{"formula": "VCo4Ga3", "sg": "I4/mmm", "xc": "MACE-MPA-0 (machine-learned potential)", "bulk modulus [GPa]": 186}
{"formula": "Sn3TeO4Br2", "sg": "Amm2", "xc": "MACE-MPA-0 (machine-learned potential)", "remark": "doubtful: it relaxed to a cell whose proportions differ from the given one's by over 8%", "bulk modulus [GPa]": 35}
{"formula": "TiSi4C5", "sg": "Cm", "xc": "GFN1-xTB (tight binding)", "bulk modulus [GPa]": 186}
{"formula": "Li2SiS3", "sg": "Cmc21", "xc": "DFT (r2SCAN)", "bulk modulus [GPa]": 39}
{"formula": "Zr2Ti2CrN5", "sg": "I4mm", "xc": "PET-OMat-S (machine-learned potential)", "remark": "not the ground state", "bulk modulus [GPa]": 228}
{"formula": "SrAu2Ag2", "sg": "I4/mmm", "xc": "DFT (PBEsol)", "bulk modulus [GPa]": 78}
{"formula": "Ca4MgTe4S", "sg": "Immm", "xc": "SevenNet-0 (machine-learned potential)", "bulk modulus [GPa]": 41}
{"formula": "SnPt3Te8", "sg": "P-3m1", "xc": "MACE-MPA-0 (machine-learned potential)", "bulk modulus [GPa]": 53}
{"formula": "Sc2Ni6Si", "sg": "P-3m1", "xc": "PET-OMat-S (machine-learned potential)", "bulk modulus [GPa]": 156}
{"formula": "ZrTeS4", "sg": "P2/m", "xc": "rVV10", "bulk modulus [GPa]": 36}
{"formula": "Mg2PdAu8", "sg": "C2/m", "xc": "EAM (force field)", "bulk modulus [GPa]": 134}
{"formula": "La2NiGaSi2", "sg": "Imm2", "xc": "DFT (PBEsol)", "bulk modulus [GPa]": 92}
{"formula": "MgHfAs", "sg": "Fmmm", "xc": "DFT (PBEsol)", "bulk modulus [GPa]": 86}
{"formula": "Hg3S2Te", "sg": "Cc", "xc": "Stillinger-Weber (force field)", "bulk modulus [GPa]": 57}
{"formula": "Sr3AlO", "sg": "Pm-3m", "xc": "DFT (PBEsol)", "bulk modulus [GPa]": 43}
{"formula": "CaAuBi2", "sg": "I4/mmm", "xc": "DFT (r2SCAN)", "bulk modulus [GPa]": 50}
{"formula": "Nb3VMo2Si4", "sg": "Amm2", "xc": "PET-MAD-S 1.6 (machine-learned potential)", "bulk modulus [GPa]": 179}
{"formula": "PbSnTeS", "sg": "Pmmm", "xc": "SevenNet-0 (machine-learned potential)", "bulk modulus [GPa]": 41}
{"formula": "LiBa2AlS4", "sg": "P21/m", "xc": "DFT (PBEsol)", "bulk modulus [GPa]": 47}
{"formula": "La3BiIn4O12", "sg": "Pm", "xc": "MACE-MPA-0 (machine-learned potential)", "bulk modulus [GPa]": 136}
{"formula": "BaFe2P2O8", "sg": "R-3", "xc": "CHGNet 0.3.0 (machine-learned potential)", "bulk modulus [GPa]": 48}
{"formula": "Hf2Ta2NbC5", "sg": "I4/mmm", "xc": "SevenNet-l3i5 (machine-learned potential)", "bulk modulus [GPa]": 279}
{"formula": "YSc3CNS2", "sg": "C2/m", "xc": "PET-OMat-S (machine-learned potential)", "bulk modulus [GPa]": 122}
{"formula": "Fe2CoPd3", "sg": "P4/mmm", "xc": "DFT (PBEsol)", "bulk modulus [GPa]": 200}